Calculated properties

According to r2SCAN+rVV10, the Mössbauer hyperfine parameters of 189Os in RbKOsCl6 (space group P312, no. 149) has a quadrupole coupling (Os) of -25.40 mm/s, a field gradient Vzz (Os) of -35.7 ×10²¹ V/m² and a field gradient's asymmetry (Os) of 0.89. According to r2SCAN meta-GGA, the Mössbauer hyperfine parameters of 189Os in ReB2-type OsB2 has a quadrupole coupling (Os) of -16.21 mm/s, a field gradient Vzz (Os) of -22.8 ×10²¹ V/m² and a field gradient's asymmetry (Os) of 0.00. According to r2SCAN meta-GGA, the Mössbauer hyperfine parameters of 189Os in MgRhOsO6 (space group P4_2nm, no. 102) has a quadrupole coupling (Os) of -13.49 mm/s, a field gradient Vzz (Os) of -18.9 ×10²¹ V/m² and a field gradient's asymmetry (Os) of 0.66. At the r2SCAN meta-GGA level, the Mössbauer hyperfine parameters of 189Os in BaOs4Sb12 skutterudite shows a quadrupole coupling (Os) of 8.16 mm/s, a field gradient Vzz (Os) of 11.5 ×10²¹ V/m² and a field gradient's asymmetry (Os) of 0.00. According to r2SCAN+rVV10, the Mössbauer hyperfine parameters of 189Os in RbLiOsCl6 (space group P312, no. 149) has a quadrupole coupling (Os) of -28.75 mm/s, a field gradient Vzz (Os) of -40.4 ×10²¹ V/m² and a field gradient's asymmetry (Os) of 0.00. According to r2SCAN meta-GGA, the 189Os Mössbauer spectrum of RbRuOsO6 (space group Imma) has a quadrupole coupling (Os) of 10.31 mm/s, a field gradient Vzz (Os) of 14.5 ×10²¹ V/m² and a field gradient's asymmetry (Os) of 1. According to r2SCAN meta-GGA, the Mössbauer hyperfine parameters of 189Os in C15 LaOs2 has a quadrupole coupling (Os) of -17.70 mm/s, a field gradient Vzz (Os) of -24.9 ×10²¹ V/m² and a field gradient's asymmetry (Os) of 0.00. At the r2SCAN meta-GGA level, the Mössbauer hyperfine parameters of 189Os in KBa2Os3O12 (space group R-3m, no. 166) shows a quadrupole coupling (Os) of -11.76 mm/s, a field gradient Vzz (Os) of -16.5 ×10²¹ V/m² and a field gradient's asymmetry (Os) of 0.10. According to r2SCAN meta-GGA, the Mössbauer hyperfine parameters of 189Os in Na6OsO6 (space group R-3, no. 148) has a quadrupole coupling (Os) of -15.04 mm/s, a field gradient Vzz (Os) of -21.1 ×10²¹ V/m² and a field gradient's asymmetry (Os) of 0.06. At the r2SCAN+rVV10 level, the Mössbauer hyperfine parameters of 189Os in AuOsBr6 (space group C2/m, no. 12) shows a quadrupole coupling (Os) of 9.12 mm/s, a field gradient Vzz (Os) of 12.8 ×10²¹ V/m² and a field gradient's asymmetry (Os) of 0.26.